| Crystal | Symmetry | Functional | Result |
|---|---|---|---|
| RaPdCl$_6$ | R$\bar{3}$m | PET-MAD-S 1.6 (machine-learned potential) | C$_{44}$ 13.60 GPa; ν$_{VRH}$ 0.306; aggregate compressional wave velocity V$_P$ 2.916 km/s; shear sound speed (polycrystalline) 1.540 km/s; θ$_D$ from elastic constants 170.7 K |
| Sr$_2$ZnCuAs$_2$ | P$\bar{6}$m2 | PET-MAD-S 1.6 (machine-learned potential) | C$_{44}$ 32.99 GPa; ν$_{VRH}$ 0.232; aggregate compressional wave velocity V$_P$ 4.232 km/s; shear sound speed (polycrystalline) 2.501 km/s; θ$_D$ from elastic constants 288.8 K |
| SrAgLiGe2 | I-4m2 | PET-OMat-S (machine-learned potential) | C$_{44}$ 40.58 GPa; ν$_{VRH}$ 0.215; aggregate compressional wave velocity V$_P$ 4.106 km/s; shear sound speed (polycrystalline) 2.474 km/s; θ$_D$ from elastic constants 292.5 K |
| ErSeF | P4/nmm | SevenNet-0 (machine-learned potential) | C$_{44}$ 34.14 GPa; ν$_{VRH}$ 0.317; aggregate compressional wave velocity V$_P$ 4.015 km/s; shear sound speed (polycrystalline) 2.079 km/s; θ$_D$ from elastic constants 266.8 K |
| BaGe$_2$Si$_2$ | P$\bar{3}$m1 | PET-OMat-S (machine-learned potential) | C$_{44}$ 40.87 GPa; ν$_{VRH}$ 0.301; aggregate compressional wave velocity V$_P$ 3.955 km/s; shear sound speed (polycrystalline) 2.110 km/s; θ$_D$ from elastic constants 241.0 K |
| Sr$_2$CaAg$_3$ | P4/mmm | SevenNet-0 (machine-learned potential) | C$_{44}$ 12.90 GPa; ν$_{VRH}$ 0.311; aggregate compressional wave velocity V$_P$ 3.066 km/s; shear sound speed (polycrystalline) 1.605 km/s; θ$_D$ from elastic constants 173.9 K |
| ordered Cs$_{1.5}$Na$_{0.5}$WO$_4$ | P$\bar{3}$m1 | LC-ωPBE | C$_{44}$ 7.12 GPa; maximum zone-centre vibrational frequency of the computational cell 989.4 cm⁻¹; ν$_{VRH}$ 0.315; aggregate compressional wave velocity V$_P$ 2.641 km/s; shear sound speed (polycrystalline) 1.371 km/s; θ$_D$ from elastic constants 165.4 K |
| RbMg$_4$P$_2$As | P4/mmm | PET-OMat-S (machine-learned potential) | C$_{44}$ 4.90 GPa; ν$_{VRH}$ 0.268 |